Calculated properties

La3SnO6 (space group R-3), Sb on Sn's site by the study of a defect (r2SCAN, against HSE06's band edges) → E_form (mid-gap Fermi level, growth conditions favoring the defect) 0.52 eV
cubic Lu₂Sn₂O₇ (space group Fd3̄m) by r2SCAN meta-GGA → modulus of rigidity 105 GPa, E-modulus 267 GPa